Simulation summary

polar orthorhombic (Pca21) Hf0.5Zr0.5O2 with In on 6.25% of the cation sites and Ta on 6.25% of the cation sites, stress-free, one quasi-random Hf14Zr14In2Ta2O64 cell, uniform polarization reversal with the polar and spacer layers swapping roles | r²SCAN+rVV10 | mean travel of the anions relative to the cations: 0.571 Å | effective charge of an anion over its travel: -1.96 e
polar orthorhombic (Pca21) Hf0.5Zr0.5O2 with Sc on 6.25% of the cation sites and compensating vacancies on 1.56% of the O sites, (111) film at +1% biaxial strain, one quasi-random Hf15Zr15Sc2O63 cell, uniform polarization reversal with oxygen crossing the cation planes, through Pbcm | DFT (r2SCAN) (remark: the same calculation in r2SCAN+rVV10 missed its lab check; real films switch at far lower fields) | intrinsic coercive field from the path's steepest slope (forward): 17.9 MV/cm | intrinsic coercive field from the path's steepest slope (backward): 17.7 MV/cm
the gas-phase dissociation PHCl2 → PCl2 + H | ωB97M-V//ωB97X-D3(BJ) (remark: not checked against measurements) | bond dissociation energy at 0 K: 3.06 eV
NH2 on Si-terminated tetragonal MoSi2(112) with 9.7 preadsorbed N atoms per nm², 1.24 nm² cell | rev-vdW-DF2 (remark: the surface itself rearranges; the layer has a lower arrangement that the search missed; may include a further rebuilding of the surface) | net Bader charge on the adsorbate: -0.75 e | work function change on adsorption: -0.27 eV | highest harmonic wavenumber of the adsorbate: 3573 cm-1
the reaction CH3OH* + F* → CH3O* + HF* on Rh(111) | optB88-vdW//rev-vdW-DF2 (remark: the same calculation in rev-vdW-DF2 missed its lab check; a lower minimum lies just before the saddle) | activation barrier from the separately adsorbed reactants: 0.11 eV
Cl–H bond scission in adsorbed HCl to give adatoms on carbon-precovered Mo(110) (5.3 C atoms/nm²), 1.12 nm² cell | harmonic transition-state theory on r²SCAN+rVV10//rev-vdW-DF2 (remark: the same calculation in rev-vdW-DF2 missed its lab check on clean surfaces' barriers; the layer has a lower arrangement that the search missed; any barrier to entering the layer is left out; the saddle is mainly another motion than the bond's breaking) | log10 of the reaction probability per collision from the gas (300 °C, if the layer doesn't block it): 0.0
Be-substituted m-phase HfO2 (P21/c) with a Be cation fraction of 6.25% and a compensating O-vacancy fraction of 3.12%, stress-free, one quasi-random Hf30Be2O62 cell | HSE06 on r²SCAN+rVV10 geometries (remark: not checked against measurements) | energy relative to the polar Pca21 phase: -76.9 meV per formula unit
gas-phase ligand exchange Ru(dmpd)2 + Al(CH3)3 → Ru(dmpd)(CH3) + Al(dmpd)(CH3)2, dmpd: 2,4-dimethylpentadienyl | ωB97M-V//ωB97X-D3(BJ) (remark: not checked against measurements) | transition-state enthalpy at 298 K (relative to the separated reactants, singlet path, step 1 of 2): 52.9 kJ/mol
amorphous Si3N4 bearing 4.3 fluorine atoms and 4.3 NH groups per square nanometer, reaction N-H* + Hf(NMe2)4 → N-Hf(NMe2)3* + HNMe2 (Hf(NMe2)4 = tetrakis(dimethylamido)hafnium), 1.16 nm² cell | r²SCAN+rVV10 (remark: this method missed its lab check on barriers; crowded by its periodic images; its edge-sharing tetrahedra may be unusually reactive; one patch of a glass that a learned potential made; the slab has a lower form) | activation barrier (from the adsorbed state): 0.55 eV | transition-state energy (relative to the separated reactants): -0.85 eV
reaction Ru(C6H6)(tmm)(g) + 2 N2H4(g) → Ru(s) + C6H6(g) + 4 HCN(g) + 5 H2(g), tmm: trimethylenemethane | ωB97M-V with measured sublimation enthalpies (remark: this method missed its lab check) | reaction enthalpy at 298 K: 1.35 eV
amorphous Zr2Al2O7, one H2O molecule, at one cell's lowest site, centred 2.08 Å from the nearest atom of the undisturbed glass, closest contact H to O 1.44 Å, at rest | r²SCAN+rVV10 (remark: a learned potential made the glass; for the intact gas, which may also react with the glass) | harmonic wavenumber of the guest with the glass held still (highest mode): 2600 cm-1 | harmonic wavenumber of the guest with the glass held still (2nd highest mode): 2340 cm-1 | harmonic wavenumber of the guest with the glass held still (3rd highest mode): 1590 cm-1 | harmonic wavenumber of the guest with the glass held still (4th highest mode): 1090 cm-1 | harmonic wavenumber of the guest with the glass held still (5th highest mode): 1020 cm-1 | harmonic wavenumber of the guest with the glass held still (6th highest mode): 970 cm-1
clean Ge(100)-p(2×2) with buckled dimers vs. amorphous SiO2 with 4.1 OH/nm², initial uptake of B2H6 with no inhibitor, precursor at 10 Pa | transition-state theory on r²SCAN+rVV10 (no better than guessing on published processes) (remark: this method missed its lab check on sticking probabilities; first steps on ideal surfaces, not a film's selectivity; one patch of a glass that a learned potential made; the limits are for a further step that takes 1 s or no time; the slab has a lower form; this approach missed its lab check on selectivity) | lower limit of log10 of the uptake rate on bare Ge over that on SiO2 (400 °C): 1.6 | lower limit of log10 of the uptake rate on bare Ge over that on SiO2 (500 °C): -0.2 | lower limit of log10 of the uptake rate on bare Ge over that on SiO2 (600 °C): -1.6 | upper limit of log10 of the uptake rate on bare Ge over that on SiO2 (400 °C): 3.9 | upper limit of log10 of the uptake rate on bare Ge over that on SiO2 (500 °C): 3.6 | upper limit of log10 of the uptake rate on bare Ge over that on SiO2 (600 °C): 3.3
gaseous IrCp(PF3)⁻, doublet, anion of: (cyclopentadienyl)(trifluorophosphine)iridium | ωB97X-D3(BJ) | zero-point energy: 2.532 eV
gas-phase reaction As(OEt)3 + HF → AsF(OEt)2 + EtOH | transition-state theory on CCSD(T)//PBE0-D3(BJ) (remark: not checked against measurements; the barrier from the reactants' complex may be much higher) | log10 of the rate per molecule in s⁻¹ under 100 Pa of the co-reactant (200 °C): -4.6 | log10 of the rate per molecule in s⁻¹ under 100 Pa of the co-reactant (300 °C): -3.4 | log10 of the rate per molecule in s⁻¹ under 100 Pa of the co-reactant (400 °C): -2.6
copper (Fm-3m), cleavage fracture on a (111) plane decorated with La_Cu substitutional defects, 4.52 La per nm² or 1 per 4 primitive cells of the plane, neutral cell, cut between atomic planes 2.06 Å apart | PBEsol on rescaled r²SCAN geometries (remark: not checked against measurements; the guests by themselves already part the crystal) | change in the rigid work of separation per La atom (from the pure crystal's): -2.15 eV | peak traction (in rigid separation, estimated at r2SCAN's peak opening): 7.77 GPa | relative change in the peak traction (from the pure crystal's, estimated at r2SCAN's peak opening): -67.2 %
gaseous Ru(N2), name: (dinitrogen)ruthenium | B2GP-PLYP-D3(BJ)//ωB97X-D3(BJ) (remark: not checked against measurements) | vertical ionization energy: 7.34 eV | adiabatic ionization energy: 7.12 eV | vertical electron affinity: 0.85 eV | adiabatic electron affinity: 0.95 eV | anion vertical detachment energy: 0.94 eV
HfO2 (amorphous, 6.7 surface OH per nm²), I atom (bonded to Hf; accepting an H bond from O; one of 3 alike) of intact adsorbed HfI4, coverage 0.84 per nm² | r²SCAN on r²SCAN+rVV10 geometries (remark: one small patch, and a learned potential made the glass) | Bader charge of I (ground state): -0.61 e | Bader charge of I (with the core hole, counting its charge): 0.08 e | adsorbate's gain of Bader electrons with the core hole (which overstates the charge transfer): 0.15 | range of the initial-state I 3d5/2 shifts over the like atoms (highest less lowest): 0.26 eV
Ruddlesden-Popper Ca3Hf2O7, (001) film at +2% biaxial strain, space group Cmc21 | r²SCAN+rVV10 (remark: not checked against measurements) | share of O in the valence band edge: 0.94 | share of Hf in the conduction band edge: 0.79 | share of Ca in the conduction band edge: 0.15 | share of O in the conduction band edge: 0.06
Ba2Cu3P4 (Ibam), r2SCAN structure, axes c < a < b | r²SCAN with spin–orbit coupling | product ρλ of resistivity and mean free path (constant mean free path, along a): 23.6 ×10⁻¹⁶ Ω m² | product ρλ of resistivity and mean free path (constant mean free path, along b): 39.4 ×10⁻¹⁶ Ω m² | product ρλ of resistivity and mean free path (constant mean free path, along c): 29.1 ×10⁻¹⁶ Ω m² | product ρλ of resistivity and mean free path (constant mean free path, from the conductivity's mean over directions): 29.4 ×10⁻¹⁶ Ω m²
glassy Al2O3, reaction Al-O + HCl → Al-Cl + H-O of one molecule with one Al-O bond, at one 1.79 Å bond picked as typical, with the attacked Al bonded to 4 O, and the leaving O to 3 Al at angles of 125° and 134° to the bond | PBE0-D3(BJ) on r²SCAN+rVV10 geometries (remark: the same calculation in r2SCAN+rVV10 missed its lab check on reaction energies; a learned potential made the glass; other bonds change too; the search is unsure in glasses with a metal; the molecule falls apart with no barrier) | reaction energy (from the free gas and the empty glass, negative if favourable): 1.89 eV
substitutional Cl_O in the a-SiO2-based stack between Ru(0001) electrodes, O excess 1.1 nm⁻², 9.8 Å from the electrode's outer plane at interface 2, in the amorphous SiO2, at a site bonded to 2 Si, 10.5×10¹³ per cm² | DFT (r2SCAN) (remark: one site in one model; the defect moves or rebonds away from this site; a lone defect's would differ; not checked against measurements) | formation energy at the electrode's Fermi level (against Cl2 molecules and O2 molecules): 5.02 eV
reaction Ir(CO)(N2)(g) + e⁻ → Ir(CO)⁺(g) + N2(g) + 2e⁻ | CCSD(T)//ωB97X-D3(BJ) (remark: not checked against measurements) | thermochemical threshold energy at 0 K: 9.72 eV
amorphous HfO2 on amorphous SiO2, O atom (bonded to 1 Si at 1.63 Å and 2 Hf at 2.08 to 2.22 Å; 4.7 Å from the defect's centre; 1.0 Å into the amorphous HfO2 from the interface) at an O vacancy (charge -2; 3.1 Å into the amorphous SiO2 from the interface) in a stack | HSE06 ΔSCF (remark: atoms' shifts narrowly missed their lab check; one small model of the interface) | core-level O 1s binding-energy shift (relative to the mean line inside the amorphous HfO2 without the defect): 0.24 eV
Al substituting for Si at the coincidence interface of Si-terminated CoSi2(111) with Ru(0001), one solute atom per 0.86 nm², matched at 7:13 surface cells, rotated by 5.2°, Ru strained by 2% and 2% | RPBE (remark: the same calculation in r2SCAN missed its lab check; an idealized interface, with no sites tried inside the Ru; the conductor would break within itself first) | Rice-Wang change in the work of separation per solute atom (negative if embrittling) (solute on the CoSi2 fracture surface): 0.24 eV